Compound & Space group & Method & Average Cr-site bond length (6 nearest neighbors) [Å] \\
\hline
MoCrN$_{3}$F$_{3}$ & Cm & DFT-PBEsol & 1.918 \\
Cr$_{2}$Ta$_{2}$CN$_{3}$ & C2/m & DFT-PBEsol & 2.085 \\